DFT results

According to TASK, a single As vacancy near where Al2O3 meets the In-terminated (001) face of InAs (interface 1 (Al2O3 on the upper cation-terminated (001) face of InAs), 2.0 Å into InAs, bonded to 4 In) (remark: one site in one model; one charge is only metastable; includes a wider rearrangement of the stack; the defect moves or rebonds away from this site; the same calculation in HSE06 missed its lab check) has a -1/-2 CTL relative to the InAs VBM of 1.84 eV.